First-principles data

F-terminated β-Ga$_2$O$_3$(010) (11.6 F/nm²), reaction Ga(py)* + 3 F* → Ga vacancy + GaF3(py)(g) (py = pyridine) at a top Ga atom (originally bonded to 3 F and 2 O), 1.37 nm² supercell by HSE06-D3(BJ)//r2SCAN+rVV10 (remark: not checked against measurements; the surface is metastable, as it has a lower form) → E$_{des}$(etch product) 4.65 eV